Task: estimate the PBEsol ΔSCF on r2SCAN+rVV10 geometries result for a Sn atom (in C8H25N4Sn; bonded to 4 N, and to 2 O of the surface) of reacted Sn(NMe2)4 (turned into C8H25N4Sn (with H from the slab, on Hf and O)) on hydroxylated monoclinic HfO2(-111), with 2.3 terminal OH, 2.3 bridging OH and 2.3 H2O per nm² (coverage 0.76 per nm²) (remark: its lab check passed, but had no case like this; its calibration, in a metal, may not carry over; other products may be lower).
Answer: core-level Sn 3d5/2 binding energy (from the vacuum level of the adsorbate-free surface, calibrated to one measured line) 491.00 eV

Task: estimate the RPBE//rev-vdW-DF2 result for H2* → 2 H* on the (112) facet of tetragonal WSi2, Si-terminated and precovered with 8.0 Cl per nm² (periodic surface cell of 1.24 square nanometres) (remark: the layer has a lower arrangement that the search missed; the surface itself rearranges; may include a further rebuilding of the surface; the saddle is mainly another motion than the bond's breaking; it binds differently on the clean surface).
Answer: energy of the transition state less that on the clean surface, both relative to the gas 0.27 eV

Q: What does DD-r2SCAN give for Sn on La's site in hexagonal La2O3 (P-3m1) (net spin 0 μB at charge +1 and 1 μB at charge 0, in a metastable form at charge 0) (remark: one charge is never the lowest (negative U); such values missed their lab check)?
A: The vertical photoionization energy (electron release from charge 0) is 4.34 eV.

Task: estimate the r2SCAN on HSE06 geometries result for a Ni interstitial defect in α-Al2O3 (charge +1, spin 1/2, about Ci symmetry, nucleus: Al with 6 O at 1.83 to 1.99 Å, 3.7 Å from the atom with the most spin, mean of 2 alike) (remark: the isotropic part lacks core polarization).
Answer: isotropic ²⁷Al hyperfine coupling a -2.15 MHz and axial ²⁷Al hyperfine coupling b (A∥ = a + 2b) 0.34 MHz

Q: What does PBEsol ΔSCF on r2SCAN geometries give for Si on Al's site next to Sr on La's site in rhombohedral LaAlO3 (R-3c) (charge 0, atom: Sr with 12 O at 2.58 to 2.86 Å and 2 Al at 3.26 Å, part of the defect) (remark: such values missed their lab check, which had only other elements)?
A: The core-level Sr 3d binding-energy shift (relative to Sr on La's site at charge -1) is 0.09 eV.

Q: What does optB88-vdW on rev-vdW-DF2 geometries give for an ordered monolayer of the thiol C6H5F9S (R-SH → RS* + H*, R = 1H,1H,2H,2H-perfluorohexyl, H* on a surface anion) on bare rutile TiO2(110) (2.61 molecules per nm², 1 per cell) (remark: this kind of calculation missed its lab check; sensitive to the slab's thickness; such changes were mostly too negative)?
A: The change in work function on coating (the step in the vacuum level, with no band bending) is 0.16 eV.

Q: What does ωB97M-V/C-PCM//B3LYP-D4 give for Si–N bond cleavage in Si(NH2)F2-NHSiH3 (a silicon nitride cluster model) by OH⁻ with N(CH3)4⁺ in aqueous solution (1 M pre-complexed etchant, +3 explicit H2O, associative route) (remark: this method missed its lab check; in ωB97M-V/SMD it lies below a neighboring minimum, so is no barrier from that side)?
A: The Gibbs energy of the third transition state relative to the separated reactants (Si-N breaks and H transfer, 25 °C) is 4.9 kJ/mol.

Q: What does rev-vdW-DF2 give for the reaction AlHCl* → AlCl* + H* on Al-terminated Ni2Al3(10-11)?
A: The Al-H distance in the transition state (breaking bond) is 3.00 Å, the magnitude of the transition state's imaginary frequency (rigid slab) is 288 cm-1 and the zero-point correction to the forward barrier is -0.05 eV.

Q: What does r2SCAN+rVV10 on r2SCAN geometries give for a-SiO2 with one OH per six Si and one extra Sn atom (charge state 0, averaged over cells) (remark: not checked against measurements; the glass is a bond-switching model; a lower path may be missing)?
A: The barrier to migrate 10 Å from its lowest site is 2.58 eV.

Q: What does HSE give for diffusion of interstitial Ca in CuAu-type In0.5Ga0.5As (an ordered alloy, path: the lowest for long-range travel within one plane, charge +2) (remark: a rival form or path lies close; not checked against measurements)?
A: The lowest principal value of the saddle's elastic dipole less the ground state's orientation average (positive if it expands the crystal) is -4.4 eV, the middle principal value of the saddle's elastic dipole less the ground state's orientation average (positive if it expands the crystal) is 5.5 eV and the highest principal value of the saddle's elastic dipole less the ground state's orientation average (positive if it expands the crystal) is 7.3 eV.

Q: What does r²SCAN give for an O atom (bonded to 2 Ga and 1 Zn; 2.77 Å from the defect) (the lower in shift of 2 such) at an O vacancy holding two H (charge 0; as two H on metals; the missing O was bonded to 1 Ga and 3 Zn; nearest metals Zn at 1.6 Å, Ga at 2.0 Å, Zn at 2.2 Å, Zn at 2.3 Å and Ga at 3.3 Å) in a-Ga-Zn-O (cation ratio Ga:Zn = 1:5) (remark: not checked against measurements; a learned potential made the glass; with the core hole its sign may differ)?
A: The initial-state O 1s binding-energy shift (relative to its element's mean in the defect-free film) is -0.07 eV and the initial-state O 1s binding-energy shift (relative to the same atom without the defect) is -0.18 eV.

Task: estimate the RPBE//r2SCAN+rVV10 result for the removal of one surface atom as CBr4(g) on 4H-SiC(000-1), with one H on each top C atom, after replacing 9.2 H per nm² by Br (0.98 nm² cell) (remark: not checked against measurements; a rebuilt layer, which a real surface needn't reach; an upper bound; on the hexagonally stacked one of this polytype's two terraces).
Answer: removal energy (at the easiest site found, with any ligands taken from the surface) 4.97 eV

Q: What does rev-vdW-DF2 give for Al(N(CH3)2)F2 adsorbed on Al/Ru-terminated RuAl(110)?
A: The longest Al-F bond length within the adsorbate is 1.81 Å.

Q: What does ωB97M-V/SMD//B3LYP-D4 give for aqueous Ge–H oxidation of germanium, modeled as a GeH2(GeH3)-H cluster, with H2SO5 as the oxidant (one-step oxidation mechanism, with 3 additional explicit waters, etchant as a preformed complex at 1 M) (remark: this method missed its lab check; probably too high, as this functional overestimates saddles with a long O-O bond)?
A: The electronic energy of the transition state relative to the separated reactants (Ge-O forms, H-O forms, Ge-H breaks, O-O breaks and H transfer) is 86.8 kJ/mol.

Q: What does r²SCAN give for substitutional K in Re (P63/mmc)?
A: The Bader charge of K is 0.47 e, the magnetic moment of K is 0 μB, the relaxation volume is 8.4 Å³ and the shortest K-Re distance is 2.86 Å.

Task: estimate the HSE06 on r2SCAN geometries result for an In atom (with a share of the trapped electrons; neighbours O at 2.15, 2.16 and 2.24 Å; nearest metal In at 2.85 Å; 2.09 Å from the defect) at an O vacancy holding one H (charge -1; as H on metal; the missing O was bonded to 3 In and 1 Zn; nearest metals In at 2.1 Å, In at 2.1 Å, Zn at 2.2 Å, In at 2.6 Å and Zn at 3.7 Å) in amorphous phase of In-Ga-Zn-O with 10:1:1 cation stoichiometry (remark: such values missed their lab check, which had only other elements; a learned potential made the glass; it may ionize in a larger cell; metals trap two of the electrons, and in HSE06 such forms are almost never as stable as charge +1; the sign means little, as η is near 1).
Answer: quadrupole coupling C_Q of ¹¹⁵In -349 MHz and field-gradient asymmetry η 0.98

Task: estimate the GGA-PBEsol result for wurtzite ZnS with 25% Ca on the cation sublattice (unstressed single-domain crystal, disorder represented by a single Zn36Ca12S48 quasirandom cell) (remark: not checked against measurements).
Answer: elastic constant C11 72 GPa, elastic constant C12 37 GPa, elastic constant C13 34 GPa, elastic constant C33 77 GPa and elastic constant C44 18 GPa

Q: What does rev-vdW-DF2 give for the reaction Pt(MeCp)(CH3)3* → Pt(MeCp)(CH3)2* + CH3* on Pt(111) (remark: this method puts whole depositions too far uphill; an adsorbate's ring lies on the surface, and has nearly left its metal)?
A: The reaction energy (each species adsorbed separately) is -2.09 eV.

Q: What does CCSD(T)//ωB97X-D3(BJ) give for gaseous ZnH(OSiMe3) (name: hydrido(trimethylsiloxo)zinc) (remark: not checked against measurements)?
A: The vertical ionization energy is 9.91 eV, the adiabatic ionization energy is 8.96 eV, the adiabatic electron affinity is 0.01 eV and the anion vertical detachment energy is 1.24 eV.

Q: What does ωB97M-V/SMD//B3LYP-D4 with 12 explicit outer waters give for [Ru(NH3)6(H2O)]⁴⁺(aq) (capped trigonal prismatic, singlet)?
A: The total intrinsic atomic orbital charge on the outer waters is 0.70 e.

Q: What does RPBE ΔSCF on r2SCAN+rVV10 geometries give for a surface Ru atom (bonded to 9 Ru, and to Cl of the adsorbate; 1.2 Å below the adsorbate-free surface's top heavy atom; one of 2 alike) beside intact adsorbed WCl5 on Ru(0001), with a quarter layer of O in hcp hollows (2×2) (coverage 0.99 per nm²) (remark: its lab check passed, but had no case like this)?
A: The core-level Ru 3d5/2 binding energy (from the Fermi level, calibrated to one measured line) is 279.69 eV and the core-level Ru 3d5/2 binding-energy shift (relative to the substrate's own line) is -0.30 eV.

Q: What does rev-vdW-DF2 give for the band of the bend of GeH bonded to three Si (2 modes per cell) at the reacting site before the step O-H* + MoO2Cl2 → O-MoO2Cl* + HCl on Si0.5Ge0.5(100), with OH on each dimer's Si and H on its Ge, on alternate sides of the row (1.2 nm² cell) (remark: not checked against measurements; one random arrangement of the alloy)?
A: The infrared intensity (per cell, field normal to the surface) is 1.1 km/mol.

Q: What does HSE give for Sn incorporated on the Si sublattice next to Al incorporated on the Si sublattice in quartz (SiO2) (P3221) (μ_tot(q = -1) = 0 μB, μ_tot(q = -2) = 1 μB) (remark: the same atoms are lower as another defect; the pair isn't bound at some charges)?
A: The mass-weighted displacement ΔQ between the charge states (-1/-2) is 5.58 amu^½ Å and the largest displacement of an atom between the charge states (-1/-2) is 0.47 Å.

Task: estimate the HISS result for one N atom replacing one O atom in amorphous Ga-Zn oxide (Ga:Zn atomic ratio 1:2) (at an O position whose bonds measured 1.89 and 1.95 Å to Ga and 2.09 and 2.15 Å to Zn before the defect was created) (remark: a learned potential made the glass; not checked against measurements, and a related check on crystals missed; one site in one model; may include the glass's own relaxation).
Answer: transition level below conduction band (+1/-1) 1.36 eV and transition level above valence band (+1/-1) 2.33 eV